DFT results

At the r2SCAN+U level, MnCo₄Ba₅O₁₄ (P2₁) shows a magnetisation of 0.25 T.
At the DFT-r2SCAN level, V3MoRu2 (P4/mmm) shows a magnetisation of 0.096 T and a spin polarisation at Fermi level of 52 %.